First-principles data

formula	space group	case	theory	remark	surface energy σ [J/m²]
monoclinic Y$_{6}$As$_{5}$Bi(0 1 0) surface	#12	18.6 Å film	HSE06	doubtful: it includes the strain energy of another functional's geometry	1.5
CdHg4Te5	Imm2	(100) surface, 9.2 Å film	PBEsol	-	0.2
TiMoCu	P4/nmm	(100) surface, 6.2 Å film	LDA	doubtful: it includes the strain energy of another functional's geometry	3.0
tetragonal Ta$_{2}$Cr(0 0 1) surface	#139	14.5 Å film	HSE06	doubtful: it includes the strain energy of another functional's geometry	2.5